Simulation summary

With DFT (r2SCAN), we obtain for SmNi₂As₂ (space group P4/nmm) a superconducting critical temperature Tc at μ* = 0.10 without 4f magnetic moments of 1.1 K and a superconducting critical temperature Tc at μ* = 0.16 without 4f magnetic moments of 0.30 K.